Crystal & System & Method & Remark & Energy to remove a neutral HfF fragment to infinity without any relaxation [eV] \\
\hline
hydroxylated monoclinic HfO2(001), with 7.6 bridging OH per nm², then modified (OH replaced by F: 5.7 per nm²) & recoil ejection of HfF from the surface, Hf at z$_{top}$ − 1.16 Å (z$_{top}$ = highest atom), HfF kicked as one unit along the outward normal with its shared ligands, bonded to the surface via 4 Hf-O, 1 Hf-F and 1 F-Hf, A = 1.06 nm², T = 0 K & HSE06 on r2SCAN geometries & not checked against measurements & 20.48 \\